## water-induced Ge–Sn bond scission in aqueous GeH2(OH)-SnH3 (a molecular model of GeSn), 3 additional explicit water molecules, pure water, direct pathway without an adduct, not the lowest path found
ωB97M-V/C-PCM//B3LYP-D4 results
remark: this method missed its lab check
effective activation Gibbs energy at 25 °C (maximum rise above the lowest preceding minimum, reactants included): 123.6 kJ mol⁻¹